Calculated properties

NbOClBr monolayer adopting the NbOI2 structure, bridging Cl and Br alternating, metals dimerized across Cl, uniform polarization reversal at fixed lattice
functional: PBEsol
remark: not checked against measurements
uniform polarization reversal barrier: 14.64 meV per 8-atom cell

NbOI2-type monolayer NbOFCl oriented with F above and Cl below, uniform polarization reversal at fixed lattice
functional: HSE06 on r2SCAN+rVV10 geometries
remark: not checked against measurements; not at this method's own saddle
uniform polarization reversal barrier: 16.47 meV per 8-atom cell